Simulation summary

r2SCAN run on tetragonal ordered Hf2Sn0.5Ge0.5 (space group P4/mcc), Al substitutional on Ge, 25% Al finished: N(E) within ~0.4 eV of E_F = 0.478 states/eV per atom
HSE06 run on MgIr2In (space group Fm-3m) finished: computed VBM–CBM gap = 0.0 eV
r²SCAN+rVV10 run on cubic indium oxide, Ru substitutional on In (site 1 of 2), 1 in 16 (remark: doubtful: it includes the strain energy of another functional's geometry) finished: energy of substitution = 2.9 eV
r2SCAN run on hexagonal BaLaZn4 (space group P6/mmm) finished: N(E) within ~0.4 eV of E_F = 0.723 states/eV per atom